According to HSE06 hybrid DFT, NbRu5Al4 in P4/mmm has an average DOS within approximately ±0.2 eV of the Fermi level of 0.417 states/eV per atom. According to r2SCAN meta-GGA, GaAsS4 in I-4 has a static dielectric constant of 8.2.